LiC$_{2}$N$_{3}$ (Cmcm, #63); DSH; calculated minimum direct band gap: 7.480 eV
γ-Ge3N4 (Fd-3m), +2% uniaxial strain along [001]; DFT-LDA; strain energy E$_{s}$: 3.638 meV/atom; uniaxial stress (tension positive): 6.040 GPa
Pb5SSe2Te2 (I4mm); vdW-DF-C09; average volume per atom: 30.7 Å^3/atom
NaInGa$_{2}$S$_{4}$ (I4/m, #87); PET-OMat-S (machine-learned potential); bulk modulus B: 28 GPa
Cu$_{2}$CrInO$_{4}$ (C2/m, #12); PET-OMat-S (machine-learned potential) (remark: not the ground state); average volume per atom: 12.8 Å^3/atom
Si$_{3}$Te$_{4}$ (R$\bar{3}$m, #166); optB86b-vdW (remark: doubtful); density of states within about 0.2 eV of the Fermi energy: 0.436 states/eV per atom
BaPdAgIn (R3m, #160); TPSS; E$_{f}$: -0.41 eV atom⁻¹
Mg$_{4}$ZnO$_{5}$ (I4/mmm, #139), at 3 GPa; HSE06+BSE; lowest direct exciton binding energy: 0.454 eV; optical gap (lowest bright exciton): 5.309 eV; refractive index at λ = 589 nm from the Bethe–Salpeter equation: 1.868
Sc$_{2}$ZrN$_{2}$ (Immm, #71); PET-OMat-S (machine-learned potential); average volume per atom: 14.3 Å^3/atom
rhombohedral nickel carbide; GGA-PBEsol; E$_{f}$: 0.01 eV atom⁻¹ [experiment: Ni3C (hexagonal, R-3c): formation enthalpy 36 kJ/mol (298 K)]
Ga$_{2}$AlP$_{2}$As (P3m1, #156); PBEsol+D3(BJ); average volume per atom: 20.8 Å^3/atom
Sn3C6Si (R3m); HSE; average volume per atom: 12.9 Å^3/atom
CaFeBiHfO$_{6}$ (R3, #146); MACE-MPA-0 (machine-learned potential) (remark: not the ground state); G$_{H}$: 46.51 GPa; Young's modulus (Voigt–Reuss–Hill average): 125.0 GPa; elastic stiffness coefficient c$_{11}$: 223.6 GPa; elastic stiffness coefficient c$_{12}$: 120.9 GPa; elastic stiffness coefficient c$_{13}$: 93.20 GPa; elastic stiffness coefficient c$_{33}$: 161.3 GPa
TiSi$_{2}$C$_{3}$ (P3m1, #156), at 10 GPa; evGW0@r²SCAN; calculated minimum direct band gap: 1.980 eV
TaWMo2N4 (P-3m1); GGA-PBEsol (remark: without LO-TO splitting); highest Γ-point phonon frequency: 582 cm^-1
monochlorosilane (SiH$_{3}$Cl) (Cmc2$_{1}$, #36), at 4 GPa; DD-r²SCANH; calculated VBM–CBM gap: 8.04 eV
Pb$_{5}$Sn$_{3}$ (R3m, #160); GGA-PBEsol (remark: without LO-TO splitting); highest Γ-point phonon frequency: 144 cm^-1
La$_{2}$GeMoO$_{8}$ (I$\bar{4}$, #82); GGA-PBEsol; static dielectric constant κ: 17.9
AuRhO2 (P63/mmc); N12 (remark: doubtful); static dielectric constant κ: 15.1
RbRhTe2 (P-3m1); LAK; CBM effective mass: 0.30 m_e
CdSiF$_{6}$ (Fm$\bar{3}$m, #225), at 16 GPa; r²SCAN; length of lattice vector a: 7.472 Å; density ρ: 4.051 g/cm3; average nearest-neighbour interatomic distance: 1.703 Å; ⟨d$_{NN}$⟩ (Si site, 6-fold coordination): 1.648 Å
Mg$_{2}$PtSn (P6$_{3}$/mmc, #194); r²SCAN; E$_{f}$: -0.60 eV atom⁻¹
Cu2Ni2AgAuIn4 (Cm); HSE; average volume per atom: 17.6 Å^3/atom
ScTaO4 (C2/c); GW (G0W0 from HSE06); calculated VBM–CBM gap: 6.05 eV